Calculated properties

Crystal; Case; Theory; Remark; Result
W(110) (clean surface); "reaction ZrCp(NMe2)3 → C11H22N3Zr* + H* (by C-H scission; ZrCp(NMe2)3 = (cyclopentadienyl)tris(dimethylamido)zirconium) at a full inhibitor layer of (dimethylamino)trimethylsilane (bound by SiMe3(NMe2) → SiC5H14N* + ½ H2; 2.0 per nm²), lateral cell area 1.48 nm², under 10 Pa of gas"; transition-state theory on optB88-vdW//r2SCAN+rVV10; "not checked against measurements; a product has no bond to the surface, and might desorb; with estimated vibrations"; decadic logarithm of the reverse reaction rate constant, k in s⁻¹, at 250 °C 7.1
Ru(0001) (clean surface); "reaction RuO4 → RuO3* + O* at a full inhibitor layer of butanoic acid (bound by nPrCOOH → C4H7O2* + ½ H2; 6.3 per nm²), less one molecule per cell,, lateral cell area 1.57 nm², under 10 Pa of gas"; transition-state theory on optB88-vdW//r2SCAN+rVV10; "not checked against measurements; from a constrained structure, not a true saddle; the inhibitors move aside, over an unknown barrier; the rate leaves out the wait in a deeper state, so may be far too fast; the top may be a constrained point on the way into the layer; with estimated vibrations"; "decadic logarithm of the reverse reaction rate constant, k in s⁻¹, at 250 °C -27.8; log10 of the reactive sticking probability at 250 °C -3.1"
clean TiN(100); "reaction [C6H6N]* + AlHMe2 → Me* + [C6H6N]AlHMe* (AlHMe2 = hydridodimethylaluminium) at a full inhibitor layer of aniline (bound by aniline → C6H6N* + ½ H2; 4.5 per nm²), less one molecule per cell,, lateral cell area 1.78 nm², under 10 Pa of gas"; transition-state theory on r2SCAN+rVV10; "not checked against measurements; a lower path may exist; from a constrained structure, not a true saddle; in the adsorbed product the ligand only bridges to the surface; its electronic state is in doubt; the top may be a constrained point on the way into the layer; the top of the way in, as none of the reaction's own was located; with estimated vibrations"; decadic logarithm of the reverse reaction rate constant, k in s⁻¹, at 250 °C 2.9
Cu(111) (clean surface); "reaction TiBr4 → TiBr3* + Br* at a full inhibitor layer of aniline (bound by aniline → C6H6N* + ½ H2; 5.4 per nm²), lateral cell area 1.48 nm², under 10 Pa of gas"; transition-state theory on r2SCAN+rVV10; "not checked against measurements; a surface atom is drawn up, over an unknown barrier; from a constrained structure, not a true saddle; includes a rearrangement of the surface; the inhibitors move aside, over an unknown barrier; the top may be a constrained point on the way into the layer; the top of the way in, as none of the reaction's own was located; with estimated vibrations"; decadic logarithm of the reverse reaction rate constant, k in s⁻¹, at 400 °C -2.0
amorphous HfO₂ surface bearing 6.7 OH groups per nm²; "reaction O-H* + Hf(OiPr)4 → O-Hf(OiPr)3* + iPrOH (Hf(OiPr)4 = tetraisopropoxohafnium) at a full inhibitor layer of (dimethylamino)trimethylsilane (bound by SiMe3(NMe2) + H* → SiC3H9* + C2H7N; 2.5 per nm²), lateral cell area 1.19 nm², under 10 Pa of gas"; transition-state theory on HSE06-D3(BJ)//r2SCAN+rVV10; "not checked against measurements; a surface atom is drawn up, over an unknown barrier; from a constrained structure, not a true saddle; one patch of a glass that a learned potential made; the top may be a constrained point on the way into the layer; with estimated vibrations"; "decadic logarithm of the reverse reaction rate constant, k in s⁻¹, at 250 °C 10.4; log10 of the reactive sticking probability at 250 °C -10.4"